Calculated properties

CaO$_{12}$Pt$_{3}$Ti$_{4}$ [Im$\bar{3}$] | DFT-HSE06 | calculated energy gap 1.89 eV
Fe$_{2}$MgO$_{4}$ [C222$_{1}$] | DFT-r2SCAN | calculated energy gap 1.17 eV